* tetragonal Li-Hg-Tl compound Li2HgTl [P4/mmm]: r2SCAN+rVV10 volume per atom 18.7 Å3/atom
* hexagonal ScAlCO [P63mc], temperature: 300, mass of: O, mass: 160.0: Boltzmann equation in r2SCAN, with O's mass set to 160 wave-like tunneling fraction of the lattice thermal conductivity at 300 K from the Boltzmann transport equation in r2SCAN with the mass of one element altered 0.78 %, r2SCAN BTE 4ph share of heat-carrying phonon scattering at T = 300 K with mass substitution on one element 3.0 %, phonon mean free path at 50% cumulative lattice thermal conductivity at 300 K (BTE, r2SCAN, one element's mass changed) 106.9 nm, κph,a (300 K, r2SCAN BTE, modified mass for one atomic species) 15.78 W m-1 K-1, b-axis lattice thermal conductivity at 300 K (BTE, r2SCAN) with the atomic mass of one element changed 15.78 W m-1 K-1, c-axis lattice thermal conductivity at 300 K from the Boltzmann transport equation in r2SCAN with the atomic mass of one element altered 16.35 W m-1 K-1
* tetragonal Y-Mg-Ga compound Y2MgGa2 [P4/mbm], (001) face: DFT-PBEsol E_surf 1.42 J m-2
* cubic Pa-Pb compound PaPb3 [Pm-3m]: DFT (r2SCAN) ΔEf -0.11 eV/atom
* Ca3PtZn2 [Pnma]: DFT (r2SCAN) electron-phonon resistivity at 300 K 51.4 μΩ-cm
* monoclinic Nd4AsTe3 [C2/m]: r2SCAN+rVV10 volume per atom 30.6 Å3/atom
* rhombohedral titanium niobium carbide (TiNb2C2) [R-3m], spin-orbit: if heavy: anisotropic Eliashberg theory in r2SCAN anisotropic Eliashberg Tc (r2SCAN, with any spin-orbit correction) 0.0 K
* AgCuSnTe3 [Cc]: r2SCAN+rVV10 shear modulus 17 GPa, E-modulus 45 GPa
* triclinic tristrontium aluminate [P1]: hybrid DFT (HSE06) volume per atom 17.2 Å3/atom
* tetragonal Ta-Ir compound TaIr8 [I4/mmm]: DFT (r2SCAN) mass density 21.84 g/cm3, energy above the lowest-energy combination of other phases 57 meV/atom, energy of cohesion 7.49 eV/atom, electronic density of states at the Fermi level N(EF) 0.75 per eV per atom
* hexagonal Gd-Pd-Al compound GdPd2Al3 [P6/mmm]: DFT (r2SCAN) bulk modulus 121 GPa
* monoclinic Li4Co3Sn3Nb2O16 [Cm]: r2SCAN+U bulk modulus 130 GPa